At the DFT-PBEsol level, the Cu2SnP2 (11-20) surface (space group P-3m1) (3.8 Å film) shows a DOS within ~0.2 eV of E_F of 0.582 states/eV per atom.

At the DFT-r2SCAN level, the Pt2Sn (100) surface (space group I4/mmm) (7.8 Å film) shows a DOS within ~0.2 eV of E_F of 0.545 states/eV per atom.

According to rev-vdW-DF2, HP-LaPdSn has a DOS within ~0.2 eV of E_F of 0.318 states/eV per atom.

At the TASK level, the Sc3RuAg2 (110) surface (space group P4/mmm) (9.2 Å film) shows a DOS within ~0.2 eV of E_F of 0.689 states/eV per atom.